[r2SCAN ΔSCF on r2SCAN+rVV10 geometries] dried amorphous SiO2, with strained, exposed Si and 1.4 free OH per nm², C atom (in C4H12NSi; bonded to 2 H, N and C; one of 2 alike) of reacted SiH2(NEt2)2 (split into C4H12NSi (on O) and C4H10N (on Si)), coverage 0.69 per nm² (remark: not checked against measurements; one small patch, and a learned potential made the glass; the surface is metastable, as it has a lower form; other products may be lower): core-level C 1s binding-energy shift (relative to C bonded to 2 H, N and C in gaseous SiH2(NEt2)2) = 0.25 eV, initial-state part of the C 1s shift (relative to C bonded to 2 H, N and C in gaseous SiH2(NEt2)2) = 0.91 eV, final-state (screening) part of the C 1s shift (relative to C bonded to 2 H, N and C in gaseous SiH2(NEt2)2) = -0.66 eV